First-principles data

Ba5Ag2Sn (space group I4/mcm) / r²SCAN / states at Fermi level 0.70 per eV per atom / unenhanced Sommerfeld coefficient 13.20 mJ/(mol K²)
monoclinic La6CAs2 (space group P21/c) / r2SCAN+rVV10 / states at Fermi level 0.57 per eV per atom / unenhanced Sommerfeld coefficient 12.06 mJ/(mol K²)
tetragonal AuSrBa (space group I4mm) / r2SCAN+rVV10 / states at Fermi level 0.72 per eV per atom / unenhanced Sommerfeld coefficient 5.10 mJ/(mol K²)
cubic ZnPtFeTi (space group F-43m) / r²SCAN / states at Fermi level 0.32 per eV per atom / unenhanced Sommerfeld coefficient 3.04 mJ/(mol K²)
BaSr4Ca2 (space group C2/m) / r²SCAN / states at Fermi level 0.48 per eV per atom / unenhanced Sommerfeld coefficient 7.84 mJ/(mol K²)
LaB (space group Cmcm) / r2SCAN+rVV10 / states at Fermi level 0.70 per eV per atom / unenhanced Sommerfeld coefficient 3.30 mJ/(mol K²)
tetragonal AgPdCa6 (space group I4/mmm) / r²SCAN / states at Fermi level 0.73 per eV per atom / unenhanced Sommerfeld coefficient 13.76 mJ/(mol K²)
tetragonal ZnCdSr4 (space group P4/mmm) / r²SCAN / states at Fermi level 0.53 per eV per atom / unenhanced Sommerfeld coefficient 7.50 mJ/(mol K²)
orthorhombic RhY3Si3 (space group Pnma) / r²SCAN / states at Fermi level 0.35 per eV per atom / unenhanced Sommerfeld coefficient 5.81 mJ/(mol K²)